Sn3GaPt2Ca2 (space group Cm, no. 8), neutral antisite Ga on the Pt sublattice (next to 3 Ca, 2 Ga and 4 Sn), 32-atom supercell / AM05 / near-Fermi-level density of states (DOS, window half-width ≈ 0.4 eV) 0.333 states/eV per atom
Sr2Pt2InSn3 (space group Cm) / PET-MAD-S 1.6 (machine-learned potential) / frequency of the lowest Γ-point optical mode (negative values denote imaginary frequencies) 57.97 cm^-1
TlCsO2 (space group C2/m, no. 12) / rMS-RPBEl / volume 19 Å³/atom
(10-10) face-centered cubic Au surface, d_slab = 11.1 Å / hybrid DFT (HSE06) (remark: doubtful) / near-Fermi-level density of states (DOS, window half-width ≈ 0.2 eV) 0.248 states/eV per atom
(0 1 0) Cr2W3V3 surface (space group Immm, no. 71), d_slab = 4.3 Å / DFT (r2SCAN) / near-Fermi-level density of states (DOS, window half-width ≈ 0.2 eV) 1.358 states/eV per atom
(1 0 0) GeSiCSn surface (space group Pmm2, no. 25), d_slab = 9.0 Å / DFT-PBEsol / electron work function 4.7 eV
HfZr4TiN6 (space group P3m1), Mo substituting for Zr (site 1 of 4), 1 in 16 / PET-OMAD-S (machine-learned potential) / substitutional energy 3.4 eV
GaNi2Zr, slab model of the (110) surface, ≈8-Å-thick layer / MVS / electron work function 3.8 eV
Al4CO4 (space group Cmc21, no. 36), substitutional Pb on the Al site (site 3 of 3), Pb doping level: 6.25% / DFT (r2SCAN) / total magnetization of the cell 1 μB / max. atomic spin moment ms 0.336 μB
B1 PbS / GW (G₀W₀@r2SCAN) / calculated largest gap near EF 0.797 eV / calculated E_gap (HOMO-LUMO) 0.797 eV; vs experiment: band gap 0.41 eV (bulk)
(1 1 0) Al4Pd3Mn surface (space group P4/mmm, no. 123), d_slab = 4.2 Å / r2SCAN+SOC / electron work function 4.8 eV
β-CuSe, substitutional P on the Se site (4-fold site), 1 of 18 replaced / DFT-PBEsol / near-Fermi-level density of states (DOS, window half-width ≈ 0.4 eV) 0.427 states/eV per atom
FeNb6As2 (space group P-62m, no. 189) / hybrid DFT (HSE06) / near-Fermi-level density of states (DOS, window half-width ≈ 0.2 eV) 0.553 states/eV per atom
double perovskite TiLa2MgO6 / r2SCANh / calculated largest gap near EF 4.643 eV / calculated E_gap (HOMO-LUMO) 4.643 eV
(1 0 0) MgSeO4 surface (space group I-4, no. 82), d_slab = 8.1 Å / vdW-DF3-opt1 (remark: doubtful: it includes the strain energy of another functional's geometry) / surface energy γ 0.3 J/m^2
V2MgO4 (space group P3m1, no. 156), substitutional Ti on the vanadium site (site 6 of 6), 1 of 12 replaced / MS0 / near-Fermi-level density of states (DOS, window half-width ≈ 0.4 eV) 0.216 states/eV per atom / spin polarization near EF 98.06 % / total magnetization of the cell 23 μB / max. atomic spin moment ms 2.037 μB